Within rev-vdW-DF2, tetragonal ZrO2 ((001) plane strained biaxially by -1.5%, remaining dimensions unchanged) is found to have a calculated minimum direct band gap of 4.192 eV. As measured, ZrO2 (tetragonal, P42/nmc) has a smallest direct gap of 5.87 eV (film, nanostructure, 5 nm layers in Al2O3 nanolaminate, Al2O3 absorption subtracted, optical transmission and reflection).

Within PBEsol, half-Heusler HfNiSi is found to have a harmonic mean of the directional hole effective masses of 0.715 m₀, a G_VRH of 95.12 GPa, a Hill-averaged Young's modulus of 240.1 GPa, a C11 of 295.7 GPa and a C12 of 104.4 GPa.

O2 Sc2 Se1 [I4/mmm, no. 139] was studied in AM05, where its ΔEf equals -2.9 eV atom⁻¹.

Within rev-vdW-DF2, a two-dimensional crystal of Ge1 S4 Sb2 (remark: doubtful) is found to have a valence band maximum below the vacuum level of 5.2 eV.